Calculated properties

diamond cubic silicon, substitutional boron paired with an interstitial carbon atom (B_Si–C_i), charge 0, spin 1/2, about C2v symmetry, nucleus: Si with 1 B at 2.04 Å and 3 Si at 2.34 to 2.39 Å, 2.97 Å from the atom with the most spin, mean of 2 alike; PBEsol on HSE06 geometries; net spin on the atom (in its Voronoi cell): 0.054 electrons
3C-silicon carbide, interstitial carbon (C_i), 3C polytype, charge 0, spin 1, about D2d symmetry, nucleus: Si with 4 C at 1.88 to 1.90 Å, 3.46 Å from the atom with the most spin, mean of 8 alike; PBEsol on HSE06 geometries (remark: not a gapped ground state in this method); net spin on the atom (in its Voronoi cell): 0.004 electrons